First-principles data

Calculations on monoclinic LaHfNbN₃(100) surface (No. 11) (film thickness 5.6 Å) with GGA-PBEsol yield a vacuum work function of 2.78 eV. With HSE, we obtain for orthorhombic Sc₇Co₂Se₂(010) surface (No. 44) (film thickness 13.8 Å) a vacuum work function of 3.66 eV. Calculations on the (100) surface of NiAg2Zn5 (I4/mmm) (4.0 Å film) with GGA-PBEsol yield a vacuum work function of 4.24 eV. Calculations on a 2D sheet of monoclinic TaMo₃Se₈ (No. 6) (2 monolayers) with DFT-LDA yield a vacuum work function of 5.44 eV.